DFT results

Within LDA, LaY5Al2O12 in Cm (remark: doubtful) is found to have a mh* (harmonic average over directions) of 1.890 m_e.

Within PBE, BiNb₂PS₄ in P3̄m1, #164 is found to have a crystal density of 5.647 g cm⁻³, an average nearest-neighbor distance ⟨dNN⟩ of 2.509 Å, an a-axis length of 3.346 Å, a unit-cell edge length c of 16.80 Å and an average P-site bond length (2 nearest neighbors) of 2.435 Å.

AuCu₂ in I4/mmm, #139 was studied in PBEsol, where its electronic density of states near the Fermi level (within about 0.2 eV) equals 0.301 states/eV per atom and its avg. Fermi velocity vF equals 10.30 10⁵ m/s.

Ge₃C in R3m, #160 was studied in PBE, where its E_f equals 0.56 eV/atom.